| formula | symmetry | system | method | remark | result |
|---|---|---|---|---|---|
| C4H8N3O4As | P1 | at 2 GPa | r2SCAN+D3(BJ) | - | ΔV/V -9.359 % |
| NiCo2S4 | Fd-3m | -1% biaxial strain in the (001) plane | r2SCAN | - | ρ 5.104 g/cm3; mean NN distance 2.171 Å; minimum distance from Ni to its nearest neighbors 2.146 Å; longest Ni–neighbour distance in the first coordination sphere 2.146 Å; strain perpendicular to the (001) plane 0.863 % |
| CaO6PRaSc | F-43m, cubic | - | r2SCAN | doubtful | mh* (harmonic average over directions) 1.605 m₀ |
| BaBiKTe3 | P2_1/m, monoclinic | - | PET-MAD-S 1.6 (machine-learned potential) | - | compression modulus 25 GPa |